Computed values

amorphous InGaZnO4, Ga atom (bonded to 5 O; 3.77 Å from the defect) at an O vacancy (charge +2; the missing O was bonded to 1 Ga and 2 Zn; nearest metals Zn at 2.3 Å, Zn at 3.0 Å, Ga at 3.4 Å, Zn at 3.5 Å and Ga at 3.6 Å); HSE06 on r²SCAN geometries (remark: such values missed their lab check; a learned potential made the glass; includes a lasting rearrangement of the glass); gallium-71 quadrupolar coupling C_Q 13.2 MHz
amorphous Ga2O3, Ga atom (bonded to 5 O; to 4 O without the defect; 3.56 Å from the defect) at an O vacancy (charge +2; the missing O was bonded to 3 Ga; nearest metals Ga at 1.9 Å, Ga at 2.1 Å, Ga at 2.3 Å, Ga at 3.0 Å and Ga at 3.1 Å); HSE06 on r²SCAN geometries (remark: such values missed their lab check; a learned potential made the glass; includes a lasting rearrangement of the glass); gallium-71 quadrupolar coupling C_Q 16.8 MHz